{"compound": "MgZn6Ga2", "space_group": "Immm", "method": "GGA-PBEsol", "near-Fermi-level density of states (DOS, window half-width ≈ 0.2 eV) [states/eV per atom]": 0.318}
{"compound": "VCo3Ga2", "space_group": "P4/mmm", "method": "AM05", "near-Fermi-level density of states (DOS, window half-width ≈ 0.2 eV) [states/eV per atom]": 0.734}
{"compound": "Zr2PtGe", "system": "(010) film, thickness t ≈ 8 Å (ordered-cell indices), Au substitution at the outermost Pt sites", "method": "HSE", "near-Fermi-level density of states (DOS, window half-width ≈ 0.2 eV) [states/eV per atom]": 0.617}
{"compound": "Fe6Ga", "space_group": "R-3m", "method": "r²SCAN", "near-Fermi-level density of states (DOS, window half-width ≈ 0.2 eV) [states/eV per atom]": 0.467, "spin polarisation near the Fermi level [%]": -26.43, "largest on-site spin moment [Bohr magnetons]": 2.776}
{"compound": "ordered Mg0.5Zn0.5Sc", "space_group": "P4mm", "system": "(110) face, thickness t = 6.6 Å", "method": "HSE", "near-Fermi-level density of states (DOS, window half-width ≈ 0.2 eV) [states/eV per atom]": 0.661}
{"compound": "Mg5Ga4Al4", "space_group": "I4/m", "system": "(110) face, thickness t = 7.7 Å", "method": "GGA-PBEsol", "remark": "doubtful", "near-Fermi-level density of states (DOS, window half-width ≈ 0.2 eV) [states/eV per atom]": 0.390}
{"compound": "La3AuAg3", "space_group": "Imm2", "system": "(010) face, thickness t = 9.4 Å", "method": "HSE", "near-Fermi-level density of states (DOS, window half-width ≈ 0.2 eV) [states/eV per atom]": 0.786}
{"compound": "BaCa2Au2", "space_group": "Cmc2_1", "system": "(110) face, thickness t = 8.3 Å", "method": "HSE", "remark": "doubtful", "near-Fermi-level density of states (DOS, window half-width ≈ 0.2 eV) [states/eV per atom]": 0.639}